Calculated properties

## chlorine-modified amorphous Al2O3 (bare starting surface, 7.2 substitutions/nm², each replacing one O with 2 Cl), reaction O(surface) + 2 HCl(g) → 2 Cl(surface) + H2O(g), 1.11 nm^2 surface supercell
RPBE//r²SCAN+rVV10 results
remark: not checked against measurements; a rebuilt layer, which a real surface needn't reach; one patch of a glass that a learned potential made
mean reaction energy (from zero up to this coverage): -0.38 eV
mean reaction energy (from 5.4 per nm² up to this coverage): -0.13 eV

## silanol-terminated alpha-cristobalite SiO2 (101) surface (4.9 single OH/nm²) after a HF uptake of 2.5 molecules/nm², reaction HF(g) → HF(surface, split or whole), 1.63 nm^2 surface supercell
HSE06//r²SCAN+rVV10 results
remark: not checked against measurements
mean reaction energy (from zero up to this coverage): -0.96 eV
mean reaction energy (from 1.2 per nm² up to this coverage): -0.96 eV

## clean Mo(100) surface after uptake of 5.1 N atoms/nm², reaction N(g) → N(surface), 0.79 nm^2 surface supercell
r²SCAN+rVV10 results
remark: this method missed its lab check; r2SCAN+rVV10's magnetism here may be an artefact
mean reaction energy (from zero up to this coverage): -7.52 eV

## clean Al(110) surface after uptake of 4.4 Br atoms/nm², reaction HBr(g) → Br(surface) + 1/2 H2(g), 0.90 nm^2 surface supercell
r²SCAN+rVV10 results
remark: this method missed its lab check
mean reaction energy (from zero up to this coverage): -1.66 eV

## H-covered Si(100) at 10.2 H atoms/nm², starting from the clean p(2×2) buckled-dimer surface, reaction H(g) → H(surface), 1.18 nm^2 surface supercell
HSE06//r²SCAN+rVV10 results
remark: r2SCAN+rVV10 missed its lab check on metals; a rebuilt layer, which a real surface needn't reach
mean reaction energy (from zero up to this coverage): -3.02 eV

## initially bare AlN(10-10), after adsorbing 8.6 F per nm², reaction HF(g) → F(surface) + 1/2 H2(g), 0.93 nm² cell
rev-vdW-DF2//r²SCAN+rVV10 results
remark: not checked against measurements; a rebuilt layer, which a real surface needn't reach
mean reaction energy (from zero up to this coverage): -1.41 eV

## Si0.5Ge0.5(100)-(2×1), with one H on each dimer atom, after replacing 3.3 H per nm² by F, reaction H(surface) + 1/2 F2(g) → F(surface) + 1/2 H2(g), 1.23 nm² cell
r²SCAN+rVV10 results
remark: this method missed its lab check on metals; one random arrangement of the alloy
mean reaction energy (from zero up to this coverage): -3.84 eV

## Br-covered Ge(100) at 1.6 Br atoms/nm², starting from the clean p(2×2) buckled-dimer surface, reaction Br(g) → Br(surface), 1.28 nm^2 surface supercell
rev-vdW-DF2//r²SCAN+rVV10 results
remark: r2SCAN+rVV10 missed its lab check on metals
mean reaction energy (from zero up to this coverage): -3.02 eV

## 4H-SiC(0001), with one H on each top Si atom, after adsorbing 2.0 H per nm², reaction H(g) → H(surface), 0.98 nm^2 surface supercell
r²SCAN+rVV10 results
remark: this method missed its lab check on metals; a rebuilt layer, which a real surface needn't reach; on the hexagonally stacked one of this polytype's two terraces
mean reaction energy (from zero up to this coverage): -1.64 eV

## clean W(110) surface after uptake of 14.2 F atoms/nm², reaction F(g) → F(surface), 0.85 nm^2 surface supercell
rev-vdW-DF2//r²SCAN+rVV10 results
remark: r2SCAN+rVV10 missed its lab check
mean reaction energy (from zero up to this coverage): -5.03 eV

## rearranged form of bare β-Ga2O3(010), after adsorbing 10.2 H per nm², reaction H(g) → H(surface), 1.37 nm² cell
HSE06//r²SCAN+rVV10 results
remark: not checked against measurements; a rebuilt layer, which a real surface needn't reach
mean reaction energy (from zero up to this coverage): -2.79 eV

## hydroxylated bixbyite Y2O3(111) (3.1 bridging OH nm⁻²) after exchange of 1.0 OH nm⁻² for Cl, reaction OH(surface) + HCl(g) → Cl(surface) + H2O(g), 1.94 nm^2 surface supercell
RPA@PBEsol//r²SCAN+rVV10 results
remark: not checked against measurements
mean reaction energy (from zero up to this coverage): -1.04 eV

## initially bare Ag(100), after adsorbing 18.1 Br per nm², reaction 1/2 Br2(g) → Br(surface), 1.33 nm² cell
r²SCAN+rVV10 results
remark: this method missed its lab check; a rebuilt layer, which a real surface needn't reach
mean reaction energy (from zero up to this coverage): -1.42 eV
mean reaction energy (from 12.0 per nm² up to this coverage): -1.24 eV

## initially unpassivated TiN(100) with chlorine adsorbed to an areal density of 5.6 atoms/nm², reaction HCl(g) → Cl(surface) + 1/2 H2(g), 0.71 nm^2 surface supercell
rev-vdW-DF2//r²SCAN+rVV10 results
remark: not checked against measurements
mean reaction energy (from zero up to this coverage): -1.44 eV

## clean Cu(110) surface after uptake of 2.8 I atoms/nm², reaction I(g) → I(surface), 0.72 nm^2 surface supercell
RPBE//r²SCAN+rVV10 results
remark: r2SCAN+rVV10 missed its lab check
mean reaction energy (from zero up to this coverage): -2.43 eV

## initially bare wurtzite-structure ZnO(10-10) in which each of 6.0 O per nm² has been replaced by 2 Br, reaction O(surface) + 2 HBr(g) → 2 Br(surface) + H2O(g), 1.34 nm^2 surface supercell
RPBE//r²SCAN+rVV10 results
remark: not checked against measurements
mean reaction energy (from zero up to this coverage): -1.44 eV
mean reaction energy (from 4.5 per nm² up to this coverage): -0.40 eV

## monolayer MoS2 with F_S substitutions at a density of 1.4 nm⁻², reaction S(surface) + 1/2 F2(g) → F(surface) + 1/2 S2(g), 1.40 nm^2 surface supercell
r²SCAN+rVV10 results
remark: not checked against measurements
mean reaction energy (from zero up to this coverage): 0.04 eV

## fluorinated In2O3(111) in the bixbyite structure, with 3.4 bridging F nm⁻², after replacing 3.4 O nm⁻² by 2 F each, reaction O(surface) + F2(g) → 2 F(surface) + 1/2 O2(g), 1.78 nm^2 surface supercell
rev-vdW-DF2//r²SCAN+rVV10 results
remark: not checked against measurements; a rebuilt layer, which a real surface needn't reach
mean reaction energy (from zero up to this coverage): -4.12 eV

## clean Ru(0001) surface after uptake of 1.3 F atoms/nm², reaction F(g) → F(surface), 0.76 nm^2 surface supercell
RPBE//r²SCAN+rVV10 results
remark: r2SCAN+rVV10 missed its lab check
mean reaction energy (from zero up to this coverage): -3.72 eV

## fluorinated rutile SnO2(110), with 4.7 terminal F and 4.7 bridging F per nm², after replacing 2.3 O per nm² by 2 F each, reaction O(surface) + F2(g) → 2 F(surface) + 1/2 O2(g), 1.29 nm² cell
rev-vdW-DF2//r²SCAN+rVV10 results
remark: not checked against measurements; a rebuilt layer, which a real surface needn't reach; sensitive to the slab's thickness
mean reaction energy (from zero up to this coverage): -3.14 eV

## initially unpassivated InP(110) with chlorine adsorbed to an areal density of 12.2 atoms/nm², reaction 1/2 Cl2(g) → Cl(surface), 1.47 nm^2 surface supercell
RPBE//r²SCAN+rVV10 results
remark: r2SCAN+rVV10 missed its lab check on metals; a rebuilt layer, which a real surface needn't reach
mean reaction energy (from zero up to this coverage): -1.23 eV
mean reaction energy (from 10.9 per nm² up to this coverage): -0.78 eV

## reorganized form of the bare monoclinic HfO2 (001) facet after HF adsorption to a coverage of 11.4 nm⁻², reaction HF(g) → HF(surface, split or whole), 1.05 nm^2 surface supercell
(RPA+rSE)@PBEsol//r²SCAN+rVV10 results
remark: not checked against measurements; a rebuilt layer, which a real surface needn't reach; rSE may overbind here
mean reaction energy (from zero up to this coverage): -1.83 eV

## clean Ir(111) surface after uptake of 7.9 F atoms/nm², reaction 1/2 F2(g) → F(surface), 0.76 nm^2 surface supercell
rev-vdW-DF2//r²SCAN+rVV10 results
remark: r2SCAN+rVV10 missed its lab check
mean reaction energy (from zero up to this coverage): -2.41 eV
mean reaction energy (from 5.2 per nm² up to this coverage): -2.37 eV

## surface of amorphous InGaZnO4, initially clean, with HCl adsorbed at an areal density of 6.0 nm⁻², reaction HCl(g) → HCl(surface, split or whole), 1.16 nm^2 surface supercell
r²SCAN+rVV10 results
remark: not checked against measurements; a rebuilt layer, which a real surface needn't reach; one patch of a glass that a learned potential made
mean reaction energy (from zero up to this coverage): -1.95 eV
mean reaction energy (from 3.4 per nm² up to this coverage): -1.41 eV